- zirconium titanium nitride (ZrTi<sub>5</sub>N<sub>6</sub>) (#12): PBEsol ΔE<sub>f</sub> -1.9 eV/atom
- ZrGe<sub>2</sub>SiO<sub>8</sub> (#12): r2SCAN (remark: doubtful: it includes the strain energy of another functional's geometry) ΔE<sub>f</sub> -2.5 eV/atom
- indium iron oxide (InFeO<sub>3</sub>) (#161), spins ferromagnetic: r2SCAN (remark: doubtful: it includes the strain energy of another functional's geometry) ΔE<sub>f</sub> -1.5 eV/atom
- Cd4Se3Te (R-3m): PBEsol ΔE<sub>f</sub> -0.4 eV/atom
- Cu<sub>6</sub>SeS<sub>5</sub> (#8): AM05 ΔE<sub>f</sub> -0.1 eV/atom
- barium hafnium silver antimonide (BaHfAg<sub>2</sub>Sb<sub>4</sub>) (#99): r2SCAN (remark: doubtful: it includes the strain energy of another functional's geometry) ΔE<sub>f</sub> -0.4 eV/atom
- anatase HfO<sub>2</sub> (#141): r2SCAN ΔE<sub>f</sub> -3.9 eV/atom; vs observed: HfO2 (phase not stated): formation enthalpy -1145.5 kJ/mol
- CrTaO4 (Cmmm): PBEsol (remark: doubtful: it includes the strain energy of another functional's geometry) ΔE<sub>f</sub> -2.5 eV/atom